| Crystal | Space group | Functional | Lattice parameter a [Å] | Unit-cell edge length c [Å] |
|---|---|---|---|---|
| Co1 Mo8 Sb4 Si2 | I-42m, tetragonal | GGA-PBE | 10.06 | 4.917 |